{"compound": "bare 4H-SiC(11-20)", "system": "recoil ejection of C from the surface, C sitting 1.56 Å below the top atom, 4-fold coordinated to substrate Si, one run after a 17.77 eV kick straight out along the normal, lateral cell area 1.07 nm², 0 K", "method": "r2SCAN molecular dynamics", "F_restoring on C at t = 37.7 fs [eV/Å]": 2.12, "F_restoring on C at t = 45.92 fs [eV/Å]": 1.81, "F_restoring on C at t = 58.26 fs [eV/Å]": 0.81, "F_restoring on C at t = 72.76 fs [eV/Å]": 0.25}